DFT results

Task: estimate the DFT (PBEsol) result for Mg3NbCo8 intermetallic (space group P3m1).
Answer: density of states within about 0.4 eV of the Fermi level 1.170 states/eV per atom, spin polarisation near the Fermi level -38.67 % and largest spin moment on one atom 1.268 μB

Task: estimate the HSE06 hybrid DFT result for the (10-10) surface of InAl2P2As (space group P6_3mc) (3.5 Å film).
Answer: ionization potential 5.51 eV

Task: estimate the BEEF-vdW result for an ultrathin sheet of Ge2PtS2Te2 (space group C2/m) (2 layers).
Answer: ionization potential 5.94 eV

Task: estimate the DFT-LDA result for Ga7PAs5Sb (space group Cm).
Answer: theoretical widest gap near the Fermi level 0.246 eV and theoretical gap between filled and empty levels 0.246 eV

Q: What does DFT (PBEsol) give for Zn at the Cu position (ZnCu) in chalcopyrite CGSe (space group I-42d) (1 in 10)?
A: The theoretical gap between filled and empty levels is 0.000 eV.

Q: What does rev-vdW-DF2 give for Ge at the Al position (GeAl) in beta1-Cu3Al (space group Fm-3m) (1 in 8)?
A: The density of states within about 0.4 eV of the Fermi level is 0.272 states/eV per atom.

Q: What does r²SCAN+SOC give for Lu at the Y position (LuY) (next to 12 Si) in Y2RhSi3 (yttrium rhodium silicide) (space group P6_3/mmc) (1 in 8)?
A: The substitution energy is 0.34 eV.

Task: estimate the r2SCAN meta-GGA result for Pt at the Pd position (PtPd) in Pd2AuCu3 intermetallic (space group P4/mmm) (1 in 8).
Answer: density of states within about 0.4 eV of the Fermi level 0.325 states/eV per atom